DFT results

With optB88-vdW//rev-vdW-DF2, we obtain for Cu(hfac)(vtms) adsorbed on Al-terminated θ-CuAl2(001) precovered with 1.6 hfac per nm² (1.83 nm² cell, hfac: hexafluoroacetylacetonate, vtms: vinyltrimethylsilane, SiC5H12) (remark: the same calculation in rev-vdW-DF2 missed its lab check on clean surfaces; the surface itself rearranges; the layer rearranges into a higher form than its reference, and a lower one may exist; it may split as it lands; it binds differently on the clean surface) an adsorption energy difference from the bare surface (positive if weaker) of 0.69 eV.
With r2SCAN+rVV10//rev-vdW-DF2, we obtain for SiHCl$_{2}$ coadsorbed with a pre-existing Cp adlayer (1.9 per nm²) on Co/Si-terminated CoSi(100) (lateral cell area: 1.56 nm²) (remark: the same calculation in rev-vdW-DF2 missed its lab check on clean surfaces; the slab's lower magnetic state isn't used; the clean surface's cell may differ in width) an adsorption energy difference from the bare surface (positive if weaker) of -0.07 eV.
With optB88-vdW//rev-vdW-DF2, we obtain for Ti(CH3CH(CH3)O)4 adsorbed on Si-terminated C54-TiSi2(111) precovered with 2.8 CH3CH(CH3)O per nm² (lateral cell area: 1.82 nm²) (remark: the same calculation in rev-vdW-DF2 missed its lab check on clean surfaces; the surface itself rearranges; the search may have missed a lower arrangement of the layer; the clean surface was searched harder than the layer; it binds differently on the clean surface) an adsorption energy difference from the bare surface (positive if weaker) of 0.77 eV.
With optB88-vdW//rev-vdW-DF2, we obtain for HCO adsorbed on Mo(110) precovered with 1.1 PhMe per nm² (lateral cell area: 1.75 nm²) (remark: the same calculation in rev-vdW-DF2 missed its lab check on clean surfaces; the clean surface's cell may differ in width) an adsorption energy difference from the bare surface (positive if weaker) of -0.01 eV.
With rev-vdW-DF2, we obtain for CH$_{3}$CH(CH$_{3}$)OH on CH$_{2}$CHCH$_{2}$/Rh(111) at a precoverage of 3.0 CH$_{2}$CHCH$_{2}$/nm² (lateral cell area: 1.01 nm²) (remark: this method missed its lab check on clean surfaces; it binds differently on the clean surface) an adsorption energy difference from the bare surface (positive if weaker) of 0.15 eV.
Calculations on Ni(acac)2 adsorbed on Ni/Si-terminated NiSi(111) precovered with 2.6 H per nm² (1.54 nm² cell, acac: acetylacetonate) with r2SCAN+rVV10//rev-vdW-DF2 (remark: the same calculation in rev-vdW-DF2 missed its lab check on clean surfaces; it binds differently on the clean surface) yield an adsorption energy difference from the bare surface (positive if weaker) of 0.13 eV.
With r2SCAN+rVV10//rev-vdW-DF2, we obtain for atomic N adsorbed on Ru(0001) precovered with 1.3 dmpd per nm² (1.59 nm² cell, dmpd: 2,4-dimethylpentadienyl) (remark: the same calculation in rev-vdW-DF2 missed its lab check on clean surfaces; the clean surface's cell may differ in width) an adsorption energy difference from the bare surface (positive if weaker) of -0.01 eV.
With RPBE//rev-vdW-DF2, we obtain for SiHCl3 adsorbed on Si-terminated MnP-type RhSi(011) (axes b < a < c) precovered with 3.8 CH2CHCH2 per nm² (1.58 nm² cell) (remark: the same calculation in rev-vdW-DF2 missed its lab check on clean surfaces; the layer has a lower arrangement that the search missed; it binds differently on the clean surface) an adsorption energy difference from the bare surface (positive if weaker) of -0.25 eV.